DFT results

baddeleyite-type hafnium(IV) oxide, Li(i) center, net spin 0 μB at charge +1 and 1 μB at charge 0 by DD-r2SCAN (remark: one charge is never the lowest (negative U)) -> donor level (+1/0) above Ev 5.95 eV, donor ionization energy (+1/0) 0.63 eV
a 6-atom Cu cluster on bare NiAl(110), unreacted with the surface by RPBE (remark: the same calculation in r2SCAN+rVV10 missed its lab check) -> energy of the heaped or upright form less the flat-lying form 0.38 eV